Calculated properties

[PET-OMAD-S (machine-learned potential)] fluorite-type CoSi2 (No. 225), -1.5% biaxial strain in the (111) plane (remark: without LO-TO splitting): ω_max(Γ) = 353 cm-1
[SevenNet-0 (machine-learned potential)] SnGeO2Te2 (Cmmm) (remark: without LO-TO splitting): ω_max(Γ) = 542 cm-1
[LDA] NaCl-type SrSe, +3% biaxial strain in the (001) plane (remark: without LO-TO splitting): ω_max(Γ) = 156 cm-1; vs experiment: unstrained SrSe (Fm-3m): zone-centre TO phonon 141 cm⁻¹
[MACE-MPA-0 (machine-learned potential)] GaSe, two-dimensional structure, +4% biaxial strain in its plane (remark: without LO-TO splitting): ω_max(Γ) = 266 cm-1
[PBE+D3(BJ)] rhombohedral Sb2STe2 (No. 160) (remark: without LO-TO splitting): ω_max(Γ) = 210 cm-1
[rVV10] hexagonal InBN2 (No. 187) (remark: without LO-TO splitting): ω_max(Γ) = 865 cm-1
[PBE] tetragonal CuNaSe (No. 129) (remark: without LO-TO splitting): ω_max(Γ) = 172 cm-1
[PBE] Ga4AlN5 (I-4m2) (remark: without LO-TO splitting): ω_max(Γ) = 741 cm-1
[vdW-DF] rhombohedral Mg2AsI (No. 160) (remark: without LO-TO splitting): ω_max(Γ) = 342 cm-1
[PET-OMat-S (machine-learned potential)] rhombohedral Al2NP (No. 160), -0.8% uniaxial strain along [1-100] (remark: without LO-TO splitting): ω_max(Γ) = 635 cm-1
[PET-OMat-S+D3(BJ) (machine-learned potential)] cubic TiZrBa2O6 (No. 225) (remark: without LO-TO splitting): ω_max(Γ) = 765 cm-1
[PBEsol] rhombohedral Cd2SSe (No. 160), +1.5% biaxial strain in the (0001) plane (remark: without LO-TO splitting): ω_max(Γ) = 259 cm-1